Calculated properties

Crystal & Space group & Case & Method & Remark & Result & experiment \\
\hline
CuGeTi & P4/nmm & - & DFT (r2SCAN) & - & ρ$_{calc}$ 7.049 g/cc; avg. NN distance r$_{NN}$ 2.509 Å; cell parameter a 3.632 Å; cell parameter along the c axis 6.575 Å; average distance from the Ti site to its 9 nearest neighbors 2.770 Å & - \\
Co$_2$SnY & I4/mmm & on the lattice of YRh2Sn & r²SCAN+rVV10 & - & DOS within ~0.2 eV of E$_F$ 1.074 states/eV per atom; mean magnitude of the group velocity on the Fermi surface 2.459 10⁵ m/s; spin polarisation in the vicinity of the Fermi level -58.36 %; largest local spin magnetic moment μ$_{spin}$ 1.510 μ_B & - \\
ZnSnF6 & R-3 & - & DFT (LDA) & - & volume 10.3 A^3/atom & - \\
P$_2$YZr & R$\bar{3}$m & - & WC & - & DOS within ~0.2 eV of E$_F$ 0.400 states/eV per atom; mean magnitude of the group velocity on the Fermi surface 6.061 10⁵ m/s & - \\
C$_2$NbSi & R3m & - & PET-MAD-S 1.6 (machine-learned potential) & - & Voigt–Reuss–Hill shear modulus 98.32 GPa; polycrystalline Young's modulus (Hill) 253.2 GPa; stiffness matrix element C11 354.2 GPa; stiffness matrix element C12 77.91 GPa; stiffness matrix element C13 135.9 GPa; stiffness matrix element C33 391.7 GPa & - \\
C$_2$N$_4$Si & Pn$\bar{3}$m & at 2 GPa & DFT (r2SCAN) & without LO-TO splitting & ω$_{max}$(Γ) 2497 cm-1 & - \\
K3Li2I5 & Imm2 & - & DFT-PBEsol & - & Θ$_D$ (elastic) 120.1 K & - \\
AlIn$_4$N$_3$Sb$_2$ & Cm & - & hybrid DFT (HSE06) & doubtful: it includes the strain energy of another functional's geometry & formation energy 0.02 eV atom⁻¹ & - \\
AuNi$_5$Sn$_6$ & R$\bar{3}$ & -0.75% biaxial strain in the (0001) plane & SevenNet-l3i5 (machine-learned potential) & without LO-TO splitting & ω$_{max}$(Γ) 234 cm-1 & - \\
CGe$_5$ & I$\bar{4}$m2 & - & optB88-vdW & - & volume 20.0 A^3/atom & - \\
Cl$_3$I$_3$Lu$_2$ & P$\bar{6}$ & on the lattice of La2Cl3I3 & DD-RSH-CAM & - & calculated direct gap E$_g$,dir 4.861 eV & - \\
Hg$_3$S$_2$Te$_2$Zn & Pmm2 & +1.2% biaxial strain in the (001) plane & DFT (r2SCAN) & without LO-TO splitting & ω$_{max}$(Γ) 246 cm-1 & - \\
As$_2$Ga$_5$P$_2$Sb & R3m & - & rev-vdW-DF2 & - & calculated band-gap energy 0.00 eV & - \\
ScNaCs2H6 & Fm-3m & - & DFT (r2SCAN) & without LO-TO splitting & ω$_{max}$(Γ) 1321 cm-1 & - \\
CoGe$_2$ & Pnnm & on the lattice of IrGe2 & DFT (LDA) & - & DOS within ~0.2 eV of E$_F$ 0.797 states/eV per atom; largest local spin magnetic moment μ$_{spin}$ 0.000 μ_B & - \\
V4N & Cmmm & - & PET-OMat-S (machine-learned potential) & - & lowest optical-branch frequency at the BZ center (negative for an imaginary mode) 106.0 cm-1 & - \\
B$_2$Ni$_2$Ti & I4/mmm & - & rMS-RPBEl & - & volume 9.5 A^3/atom & - \\
Cs2AuBr & R-3m & - & DFT-PBEsol & doubtful & hole effective mass (harmonic mean over directions) 2.109 mₑ & - \\
tetragonal PbTiO3 & P4mm & - & hybrid DFT (HSE06) & - & cell parameter a 3.808 Å; cell parameter along the c axis 4.682 Å; ρ$_{calc}$ 7.413 g/cc; avg. NN distance r$_{NN}$ 1.966 Å & a = 3.904, c = 4.151 Å (tetragonal), density 7.9 g/cm³ (single crystal) \\
SrCaO4 & C2 & - & DD-r²SCANH & - & calculated direct gap E$_g$,dir 7.479 eV & - \\
BrH$_2$I$_3$Tl$_2$ & Fmm2 & +0.5% biaxial strain in the (001) plane & HISS & - & volume 33.5 A^3/atom & - \\
Co$_2$LaY & Amm2 & - & optB86b-vdW & - & total magnetic moment per atom 0.27 μ_B/atom & - \\
RuSi$_2$YZn & I$\bar{4}$m2 & - & DFT-PBEsol & - & lowest optical-branch frequency at the BZ center (negative for an imaginary mode) 142.0 cm-1; ρ$_{ph}$(300 K) in the ab plane 65.79 μΩ cm; 300 K lattice-scattering resistivity along c 46.77 μΩ cm; electron-phonon interaction constant lambda 0.608; conduction-electron mean free path at 300 K 2.681 nm & - \\
Cs$_4$S$_5$Se & Cm & - & DFT-PBEsol & - & electron band mass 0.62 mₑ & - \\